Simulation summary

HNMe2 adsorbed on amorphous Si3N4 with 4.3 F and 4.3 NH per nm², molecular adsorption, coverage 0.86 nm⁻² by r2SCAN+rVV10 (remark: one small patch, and a learned potential made the glass; the surface is metastable, as it has a lower form) => shortest bond from adsorbate N to surface Si 2.05 Å, shortest hydrogen bond (N-H···N, from the adsorbate's H to the acceptor) 2.04 Å, largest change in C-N bond length on adsorption 0.025 Å, largest change in C-H bond length on adsorption -0.014 Å, largest change in N-H bond length on adsorption 0.013 Å
SiIN(C(CH3)(NCH(CH3)2))(CH(CH3)2) adsorbed on Co/Si-terminated CoSi2(110) by rev-vdW-DF2 => shortest bond from adsorbate N to surface Si 1.94 Å, shortest bond from adsorbate Si to surface Co 2.18 Å, shortest bond from adsorbate Si to surface Si 2.33 Å, longest C-C bond length within the adsorbate 1.53 Å, longest C-N bond length within the adsorbate 1.50 Å, N-Si bond length within the adsorbate 1.83 Å
HNMe2 adsorbed on Si(111), with one F on each top Si atom, molecular adsorption, coverage 0.87 nm⁻² by r2SCAN+rVV10 (remark: an idealized termination) => shortest bond from adsorbate N to surface Si 2.00 Å, largest change in C-N bond length on adsorption 0.037 Å, largest change in C-H bond length on adsorption -0.013 Å